crystal; system; method; remark; result
XeF2 adsorbed on fluorinated monoclinic HfO2(001), with 7.6 bridging F per nm²; coverage 0.95 per nm², reacted: split into Xe (unbound) and 2 × F (on Hf), 2 Xe-F bonds opened; RPBE-D3//r²SCAN+rVV10; "not checked against measurements; one of several forms of this termination; the surface is metastable, as it has a lower form; other products may be lower"; adsorption energy with surface reaction, referenced to the gas-phase molecule (exothermic negative) -0.97 eV
clean (0001) surface of ruthenium; reaction AlMe2(OiPr) → AlMe(OiPr)* + Me* (AlMe2(OiPr) = isopropoxodimethylaluminium), surface cell area 1.01 nm²; r²SCAN+rVV10; not checked against measurements; energy of the adsorbed products relative to the separated reactants, with surface annealing -3.15 eV
surface reaction SiH3N(CH3)2_ads → N(CH3)2_ads + SiH3_ads on Mo5Si3(110), Si termination; -; RPBE//rev-vdW-DF2; further bonds break past the saddle; "activation energy (Ea) relative to the adsorbed reactant state 0.64 eV; saddle-point energy with respect to the gaseous reactant 0.11 eV"
c-indium(III) oxide; potassium atom occupying an indium lattice site (K_{In}), In(S6) site, q = -2, without phonon-carrier scattering, n_def = 1e20 cm⁻³; r²SCAN + T-matrix and Boltzmann transport; "this method missed its lab check on dopants that give free carriers; the defect's scattering is probably a little low; rough, as an atom is too loosely held to be harmonic"; lattice thermal conductivity κL at 300 K including only the force-constant perturbation of the defect 10.9 W/(m·K)